Task: estimate the r2SCAN result for Pd₆Ag₃Te in P2/m.
Answer: density 11.11 g/cm³, energy above competing phases 40 meV/atom, cohesive energy 3.67 eV/atom and states at Fermi level 0.41 per eV per atom

Task: estimate the r2SCAN+rVV10 result for La₂SbN in P4/nmm.
Answer: formation energy -1.6 eV per atom

Task: estimate the HSE06 result for GaAlAsP in R3m.
Answer: calculated band gap 2.1 eV

Task: estimate the r2SCAN, with independent particles result for Pd2CuCd in P4/mmm.
Answer: film's extinction coefficient k at 248 nm 1.81 and film's refractive index n at 248 nm 1.49

Task: estimate the r2SCAN+rVV10 result for the (0001) surface of PbBi2Te4 in R-3m.
Answer: surface energy 0.1 J/m²

Q: What does r2SCAN give for the (001) surface of Fe2Co4GaSi in P4/mmm?
A: The surface energy is 2.8 J/m².

Task: estimate the the bands' velocities (r2SCAN, with PBEsol's spin-orbit correction) result for Zr₄AsTe₅ in C2/m (spin-orbit: if heavy).
Answer: plasma energy in r2SCAN, with any correction for spin-orbit coupling 1.93 eV

Q: What does r2SCAN+rVV10 give for ordered SrSe₀.₅S₀.₅ in R3̄m?
A: The net magnetic moment is 0.0 μB per atom.

Q: What does PBEsol give for HoTaC₂ in R3̄m (wavelength: 633, thickness: 10)?
A: The yellowness b* is 5, the chroma C* is 5, the share of sunlight that a flat surface absorbs is 48 %, the transmittance of daylight through a film 10 nm thick is 26 %, the width of the hyperbolic range of photon energy is 0.00 eV and the contrast of the reflectance between polarisations at 633 nm is 3 points.

Task: estimate the r2SCAN+rVV10 result for Al₃Se₄ in P4̄3m.
Answer: width of the clear window above the lowest plasmon 1.92 eV, width of the hyperbolic range of photon energy 0.00 eV, chroma C* 24, lightness L* 27, redness a* 1 and yellowness b* -24

Q: What does r2SCAN give for the (201) surface of Ti8ON3 in Cmmm?
A: The surface energy is 2.4 J/m².

Task: estimate the vdW-DF3-opt2 result for α-GeSe in Pnma.
Answer: formation energy -0.2 eV per atom
Measurements on it find a formation enthalpy of -50.3 kJ/mol (298.15 K, fluorine combustion calorimetry).

Task: estimate the r2SCAN result for LaIrGeO in P4/nmm.
Answer: density 9.43 g/cm³, energy above competing phases -49 meV/atom, cohesive energy 6.44 eV/atom and states at Fermi level 0.18 per eV per atom

Q: What does r2SCAN give for RbCu₅S₃ in Pmma?
A: The bulk modulus is 42 GPa.

Task: estimate the HSE06 result for Cu₂Ga₂Te₃Se in C2.
Answer: net magnetic moment 0.0 μB per atom

Q: What does r2SCAN give for a (112̄2)-oriented surface of HfTa₂ in P6₃/mmc?
A: The work function is 3.9 eV.